formula; theory; F-H bond length in the transition state (breaking bond) [Å]; ν‡ (magnitude of the imaginary frequency, fixed slab) [cm^-1]; q_Bader(ads) at the TS [e]; ZPE(TS) − ZPE(reactant state) [eV]
HF_ads → F_ads + H_ads on RhAl(110), Al/Rh-terminated; rev-vdW-DF2; 1.12; 554; -0.35; -0.11